Computed values

Formula & Symmetry & System & Functional & Remark & Result \\
\hline
trigonal W$_2$MoCrN$_4$ & P$\bar{3}$m1 & - & PBEsol & doubtful & DOS within ~0.4 eV of E$_F$ 0.500 states/eV per atom \\
PdSe2 & Pa-3 & As substituting for Se, 12.5% As & LDA & - & DOS within ~0.4 eV of E$_F$ 0.529 states/eV per atom \\
alpha-PbO2-type ZnF$_2$ & - & Cu atom occupying a Zn lattice site (CuZn), with 25% copper & rev-vdW-DF2+U & - & total spin moment per cell 1 μ_B; largest single-site spin moment (m$_{max}$) 0.862 μ_B \\
orthorhombic HfTa$_3$WC$_5$ & Imm2 & - & PBEsol & - & DOS within ~0.4 eV of E$_F$ 0.326 states/eV per atom \\
tetragonal Nb$_5$Ge$_3$ & - & - & rev-vdW-DF2 & - & DOS within ~0.4 eV of E$_F$ 0.448 states/eV per atom \\
monoclinic WMo$_3$Se$_2$Te$_6$ & Pm & nanosheet, N = 2 layers & PBE+D3(BJ) & doubtful & E$_{vac}$ − E$_F$ 4.8 eV \\
A15 Mo$_3$Ir & - & Ni atom occupying an Ir lattice site (NiIr), 1 out of 8 & rSCAN & doubtful: it includes the strain energy of another functional's geometry & substitutional energy 0.6 eV \\
LiRh2Si2 & P4/mbm & Sb substituting for Si, 1 in 12 & r²SCAN+SOC & - & DOS within ~0.4 eV of E$_F$ 0.263 states/eV per atom \\